Calculated properties

Mn2FePt4Ni4 in Immm
functional: DFT-PBEsol
total magnetic moment per atom: 1.07 μB per atom

NaFeO6I (11-20) surface in P312, 10.0 Å slab
functional: DFT-PBEsol
total magnetic moment per atom: 0.33 μB per atom

Mn4FePtNi4 in P4mm, (110) surface, 4.1 Å film
functional: DFT-PBEsol
total magnetic moment per atom: 2.12 μB per atom

LiFePb2O6 in C2/c, (010) surface, 7.9 Å film
functional: DFT (r2SCAN)
remark: not the ground state
total magnetic moment per atom: 0.31 μB per atom

Sc6RuCo in I4/mmm
functional: DFT (r2SCAN)
total magnetic moment per atom: 0.41 μB per atom

Zr2TiGa2 (101) surface in P4/mbm, 5.0 Å slab
functional: DFT-PBEsol
total magnetic moment per atom: 0.00 μB per atom

K2IrBr6 in C2/m, (001) surface, 11.9 Å film
functional: DFT (LDA)
total magnetic moment per atom: 0.08 μB per atom

Eu2O2S in P-3m1
functional: HISS
total magnetic moment per atom: 2.40 μB per atom

HfMn2 (10-10) surface in P63/mmc, 12.6 Å slab
functional: DFT (r2SCAN)
remark: doubtful: the cell isn't fully relaxed
total magnetic moment per atom: 0.75 μB per atom

Cr2In4Se7S in Cm
functional: DFT (r2SCAN)
total magnetic moment per atom: 0.54 μB per atom

RuIr2Co2 in P-3m1
functional: OFR2
total magnetic moment per atom: 0.69 μB per atom

CeRuAsO in P4/nmm, (101) surface, 3.6 Å film
functional: DFT-PBEsol
total magnetic moment per atom: 0.00 μB per atom

Ti4CrN5 (110) surface in I4/mmm, 8.4 Å slab
functional: HISS
remark: not the ground state
total magnetic moment per atom: 0.25 μB per atom

Co2AgCu in R-3m
functional: hybrid DFT (HSE06)
total magnetic moment per atom: 0.96 μB per atom

Hf2VS4Te2 in C2/m, freestanding sheet, thickness of 2 layers
functional: HISS
total magnetic moment per atom: 0.20 μB per atom

Mn2Ge in I4/mmm
functional: DFT (LDA)
total magnetic moment per atom: 1.01 μB per atom